{"compound": "face-centered cubic elemental tin", "method": "r²SCAN", "ρ_calc [g/cm³]": 7.223, "average distance from each atom to its closest neighbor [Å]": 3.379, "a-axis lattice constant [Å]": 4.779, "average of the 12 shortest interatomic distances from the Sn site [Å]": 3.379, "experiment": "Sn (β (white, body-centred tetragonal), I41/amd): density = 7.29 g/cm³"}
{"compound": "NbCo2", "space_group": "Fd-3m, No. 227", "method": "GGA-PBEsol", "ρ_calc [g/cm³]": 9.573, "average distance from each atom to its closest neighbor [Å]": 2.482, "a-axis lattice constant [Å]": 6.638, "average of the 6 shortest interatomic distances from the Co site [Å]": 2.347, "experiment": "a = 6.758 Å (C15 Cu2Mg type)"}
{"compound": "InGa2Al3P6", "space_group": "Pm, No. 6", "system": "(010) in-plane biaxial strain of +0.5%", "method": "GFN1-xTB (tight binding)", "strain energy E_s [meV/atom]": 0.446, "average in-plane stress (σ_xx + σ_yy)/2 (tensile > 0) [GPa]": 0.632}
{"compound": "InGaAl2N4", "space_group": "P3m1, No. 156", "system": "uniaxial [0001] strain of +2%", "method": "PBE0@PBE", "calculated lowest direct band-gap energy E_dir [eV]": 2.766}
{"compound": "YGa3", "space_group": "Pm-3m, No. 221", "system": "keeping the ScGa3 lattice", "method": "PET-OMAD-S (machine-learned potential)", "remark": "without LO-TO splitting", "highest-frequency Γ mode without LO–TO splitting [cm⁻¹]": 253}
{"compound": "scandium orthoniobate (ScNbO4)", "space_group": "P-4m2, No. 115", "method": "rSCAN", "remark": "doubtful", "average electron effective mass [mₑ]": 0.68}
{"compound": "CoAgAl2", "space_group": "P4/mmm, No. 123", "system": "(001) in-plane biaxial strain of -3%", "method": "GGA-PBEsol", "electronic DOS in a window of about ±0.2 eV centered on the Fermi energy [states/eV per atom]": 0.390, "spin polarisation of the electronic states near the Fermi level [%]": 23.34, "maximum local spin moment [Bohr magnetons]": 0.386, "average in-plane stress (σ_xx + σ_yy)/2 (tensile > 0) [GPa]": -4.879}
{"compound": "Hf2ZrNbN4", "space_group": "P-6m2, No. 187", "method": "GGA-PBEsol", "formation energy per atom [eV/atom]": -1.8}